Computed values

We ran HSE06 at r2SCAN's lattice on a nearest-neighbor N_O–V_Sc pair in cubic Sc2O3 (q = +1, point group C1) and found that its average distance between the defect N atom and 2 neighboring O atoms is 1.355 Å.